r2SCAN on r2SCAN+rVV10 geometries run on bare (110) face of RuAl, surface Ru atom (bonded to 6 Al and 4 Ru, and to Cl of the adsorbate; 0.1 Å above the adsorbate-free surface's top heavy atom; one of 4 alike) beside intact adsorbed WCl6, surface coverage 1.00 nm⁻² (remark: at best metastable, as a reacted form is lower) finished: net Bader charge of the ruthenium atom in the ground state = -1.58 e, Bader charge on Ru in the core-hole state, including the charge of the hole = -1.43 e, range of initial-state Ru 3d5/2 core-level shifts among like atoms (max − min) = 0.19 eV
r2SCAN on r2SCAN+rVV10 geometries run on (2×2)-O/Ru(0001) (0.25 ML, hcp hollow), surface Ru atom (bonded to 9 Ru, and to F of the adsorbate; 1.2 Å below the adsorbate-free surface's top heavy atom; one of 2 alike) beside intact adsorbed WF6, surface coverage 0.99 nm⁻² (remark: partly dissociated, with a bond stretched by over 18%; a bond of the surface opens) finished: net Bader charge of the ruthenium atom in the ground state = 0.26 e, Bader charge on Ru in the core-hole state, including the charge of the hole = -0.05 e, range of initial-state Ru 3d5/2 core-level shifts among like atoms (max − min) = 0.15 eV